DFT results

Compound, Symmetry, Case, experiment, Functional, Remark, Result
TaTiC2, P4/mmm, "(110) surface, 4.4 Å film", -, AM05, doubtful: it includes the strain energy of another functional's geometry, surface energy γ 2.09 J/m2
A-type Y2O3, P-3m1, "(11-20) surface, 9.2 Å film", Y2O3 (Ia-3): electron affinity 1.84 eV, GGA-PBE, -, electron affinity 1.56 eV
dhcp Al, P63/mmc, "neutral Al vacancy (site 2 of 2), 48-atom cell", -, r2SCAN+rVV10, doubtful, electronic DOS in a window of about ±0.4 eV centered on the Fermi energy 0.397 states/eV per atom
c-BP, -, "(110) face, 6.4 Å film", -, SCAN, -, electron affinity 5.13 eV